Si(111) with a monolayer of H (one on each outermost Si atom), etch step (*Si)GeHCl2 + HF(g) → *SiH + GeHCl2F(g) (HF breaking the last Ge-Si back bond), simulation box with 1.15 nm² in-plane area
functional: r2SCAN+rVV10
length of the new Si-H bond in the product: 1.50 Å